DFT results

Compound & System & Theory & Remark & Result \\
\hline
BO adsorbate on Mo(110) & - & rev-vdW-DF2 & this method missed its lab check & formation energy (against BH3(g), H2O(g) and H2(g)) -2.57 eV \\
interstitial O in amorphous In-Zn oxide (In:Zn = 1:2) & at a site where it rests at charge 0 as a peroxide ion, with O bonded to In at 2.18 Å, In at 2.23 Å, In at 2.32 Å, and O bonded to Zn at 2.02 Å, Zn at 2.05 Å, Zn at 2.27 Å, Fermi level at the conduction band minimum, against ½O2 & DFT-r2SCAN & a learned potential made the glass; not checked against measurements, and a related check on crystals missed; one site in one model & formation energy (charge -2) -0.31 eV \\